[HSE06-D3(BJ)//r²SCAN+rVV10] amorphous Al2O3 with 7.2 OH per nm², reaction [C6H6N]* + WF6 → F* + [C6H6N]WF5 at a full inhibitor layer of aniline (bound by aniline + OH* → C6H6N* + H2O; 4.5 per nm²), 1.11 nm² cell (remark: not checked against measurements; from a constrained structure, not a true saddle; one patch of a glass that a learned potential made; the slab has a lower form; the top may be a constrained point on the way into the layer): transition-state energy (relative to the separated reactants) = 1.42 eV, activation barrier (from the adsorbed state) = 1.71 eV
[rev-vdW-DF2//r²SCAN+rVV10] clean (0001) facet of Ru, reaction Ru(EtCp)(NC4H4) → C11H12NRu* + H* (by C-H scission; Ru(EtCp)(NC4H4) = (ethylcyclopentadienyl)(pyrrolyl)ruthenium) at a full inhibitor layer of (dimethylamino)trimethylsilane (bound by SiMe3(NMe2) → SiC5H14N* + ½ H2; 1.9 per nm²), surface cell area 1.57 nm² (remark: not checked against measurements; the inhibitors move aside, over an unknown barrier; the top may be a constrained point on the way into the layer): transition-state energy (relative to the separated reactants) = 0.07 eV, shift of the transition-state energy by the inhibitor (inhibited less uninhibited surface, each at its best site) = 3.14 eV
[ωB97M-V//r²SCAN+rVV10] a-SiO2 (4.1 OH/nm²), reaction O-H* + HfCpCl3 → O-HfCl3* + CpH (HfCpCl3 = trichloro(cyclopentadienyl)hafnium) at a full inhibitor layer of (dimethylamino)trimethylsilane (bound by SiMe3(NMe2) + H* → SiC3H9* + C2H7N; 2.8 per nm²), surface cell area 1.45 nm² (remark: not checked against measurements; a higher saddle may lie on the way; one patch of a glass that a learned potential made; the slab has a lower form): transition-state energy (relative to the separated reactants) = 2.21 eV, activation barrier (from the adsorbed state) = 2.90 eV, shift of the transition-state energy by the inhibitor (inhibited less uninhibited surface, each at its best site) = 2.09 eV
[ωB97M-V//r²SCAN+rVV10] amorphous Si3N4 with 4.3 NH2 and 4.3 NH per nm², reaction Mo(PhEt)2 → Mo(PhEt)* + PhEt (Mo(PhEt)2 = bis(ethylbenzene)molybdenum) at a full inhibitor layer of acetic acid (bound by AcOH + NH2* → C2H3O2* + NH3; 4.3 per nm²), less one molecule per cell,, 1.16 nm² cell (remark: not checked against measurements; from a constrained structure, not a true saddle; its edge-sharing tetrahedra may be unusually reactive; one patch of a glass that a learned potential made; the slab has a lower form; the true top may be higher): transition-state energy (relative to the separated reactants) = 0.91 eV, activation barrier (from the adsorbed state) = 2.19 eV
[RPBE//r²SCAN+rVV10] clean (111) facet of Cu, reaction C5H7O2* + NH3 → Hacac + NH2* at a full inhibitor layer of acetylacetone (enol) (bound by Hacac → C5H7O2* + ½ H2; 2.7 per nm²), surface cell area 1.48 nm² (remark: r2SCAN+rVV10 missed its lab check on layers' densities and losses; other bonds change too): transition-state energy (relative to the separated reactants) = 0.49 eV, reaction energy (from the separated reactants to the adsorbed products) = 0.22 eV, reaction energy (from the separated reactants to the separated products) = -0.60 eV, desorption energy of the gaseous product = -0.81 eV
[ωB97M-V//r²SCAN+rVV10] amorphous HfO2 with 6.7 OH per nm², reaction TiCl4 → TiCl3* + Cl*, 1.19 nm² cell (remark: r2SCAN+rVV10 missed its lab check on barriers; a lower path may exist; a proton moves first, over the path's highest saddle; one patch of a glass that a learned potential made; other bonds change too): transition-state energy (relative to the separated reactants, after a proton's move) = -1.79 eV
[rev-vdW-DF2 on r²SCAN+rVV10 geometries] amorphous Si36N22C28H54 (SiCN:H, [H] = 39 at.%), reaction Si-C + H2S → Si-SH + H-C of one molecule with one Si-C bond, attack on Si bonded to 2 N and 2 C, cleaving one 1.92 Å bond to C that carries 1 H and 3 Si, at 93°, 102° and 146° to that bond, site chosen for low TS energy (remark: barely checked against measurements; the glass is a bond-switching model; probably about 0.2 eV too low, to judge by coupled cluster on molecules; a higher saddle may lie on the way): transition-state energy (relative to the free gas and the empty glass) = 0.61 eV, activation barrier (from the molecule's lowest state beside the bond) = 1.09 eV
[r²SCAN on r²SCAN+rVV10 geometries] hydrogenated a-SiC containing 42 atom % H (Si40C44H60 supercell), reaction Si-C + NH3 → Si-NH2 + H-C of one molecule with one Si-C bond, for cleavage of one typical Si–C bond of length 1.88 Å, Si center bound to 4 C, departing C bound to 2 H and 2 Si, angles at C of 107°, 108° and 111° to the bond (remark: barely checked against measurements; the glass is a bond-switching model; probably about 0.2 eV too low, to judge by coupled cluster on molecules): transition-state energy (relative to the free gas and the empty glass) = 3.76 eV, activation barrier (from the molecule's lowest state beside the bond) = 3.89 eV